Computed values

Q: What does SCAN give for TaBAsO (P4/nmm, tetragonal)?
A: The calculated VBM–CBM gap is 0.00 eV.